DFT results

cubic perovskite STO, Y_Ti center
functional: r²SCAN
Bader charge of the Y atom (defect charge -1): 2.16 e

anosovite-type tantalum(V) nitride, Y_Ta center, 4c site, 6-fold coordinated by nitrogen, average site–N distance 2.08 Å
functional: r²SCAN
remark: this charge state isn't settled
Bader charge of the Y atom (defect charge +4): 2.12 e
Bader charge of the Y atom (defect charge +3): 2.03 e
Bader charge of the Y atom (defect charge +2): 2.12 e
Bader charge of the Y atom (defect charge +1): 2.11 e
Bader charge of the Y atom (defect charge -2): 2.06 e

ferroelectric LiNbO3 in R3c, Y on Li's site
functional: r²SCAN
Bader charge of the Y atom (defect charge +2): 2.23 e

In3AlAs4 in P-43m, No. 215, Y_Al center, ordered alloy
functional: r2SCAN+rVV10
Bader charge of the Y atom (defect charge 0): 1.82 e

H-terminated GaN(0001)-(2×2) with N adatoms, neutral Y atom on Ga's site, periodic surface cell, 1.05 nm²
functional: r2SCAN+rVV10
Bader charge of the Y atom (in the top atomic layer (a covered site)): 2.01 e
Bader charge of the Y atom (in the top atomic layer (a site that bears an adatom)): 2.08 e
Bader charge of the Y atom (in the third atomic layer): 2.03 e
Bader charge of the Y atom (in the fifth atomic layer): 1.99 e

adsorbate-free Y2O3(111) (bixbyite), top Y atom (originally bonded to 5 O) carrying 1 hfac (the surface has 1 H on its O atoms), 1.94 nm^2 surface supercell
functional: r2SCAN+rVV10
remark: a state may be metastable
Bader charge of the Y atom: 2.21 e
total Bader charge of the ligands: -0.96 e
outward displacement of the Y atom: 0.04 Å
length of the Y atom's shortest bond to the surface: 2.15 Å
number of the Y atom's remaining bonds to the surface: 5

C-type scandia, Y_Sc center, 24d site, 6-fold O coordination, mean distance 2.12 Å
functional: r²SCAN
Bader charge of the Y atom (defect charge 0): 2.19 e

ZnInGaO4 (indium gallium zinc oxide) in R3m, No. 160, Y_Ga center
functional: r²SCAN
Bader charge of the Y atom (defect charge 0): 2.19 e

alpha-arsenic selenide, Y_As center, 4e position, CN = 3 (Se), average neighbour distance 2.42 Å
functional: r2SCAN+rVV10
Bader charge of the Y atom (defect charge +2): 1.94 e
Bader charge of the Y atom (defect charge 0): 1.92 e

Y_Mo point defect in suspended monolayer 2H-MoTe2
functional: HSE
remark: such sites, shapes and spins missed their lab check
Bader charge of the Y atom (charge -1): 1.65 e
distance from the Y atom to its nearest neighbour, Te (charge -2): 2.92 Å
Bader charge of the Y atom (charge -2): 1.64 e

GeSi3 in P-4m2, No. 115, Y_Si center, ordered alloy, Wyckoff position 2g with 2 Si and 2 Ge neighbors at an average distance of 2.38 Å
functional: r²SCAN
remark: may be far off, from a poor partition
Bader charge of the Y atom (defect charge +1): 1.61 e
Bader charge of the Y atom (defect charge 0): 1.59 e
Bader charge of the Y atom (defect charge -1): 1.70 e

ζ-niobium(V) oxide, Y_Nb center
functional: r²SCAN
remark: this charge state isn't settled
Bader charge of the Y atom (defect charge 0): 2.30 e
Bader charge of the Y atom (defect charge -2): 2.27 e

hexagonal cadmium sulphide, Y_Cd center
functional: r2SCAN+rVV10
Bader charge of the Y atom (defect charge +1): 2.02 e

alpha-GeSe in Pnma, Y on Ge's site
functional: r2SCAN+rVV10
Bader charge of the Y atom (defect charge +1): 1.92 e

YF3(010) surface, top Y atom (originally bonded to 8 F) carrying 2 C2H5 (the surface has 2 F fewer), 1.66 nm^2 surface supercell
functional: r2SCAN+rVV10
Bader charge of the Y atom: 2.32 e
total Bader charge of the ligands: -1.27 e
outward displacement of the Y atom: 0.01 Å
length of the Y atom's shortest bond to the surface: 2.24 Å
number of the Y atom's remaining bonds to the surface: 6

3C-silicon carbide in F-43m, No. 216, Y_Si center
functional: r²SCAN
remark: this charge state isn't settled
Bader charge of the Y atom (defect charge +1): 1.83 e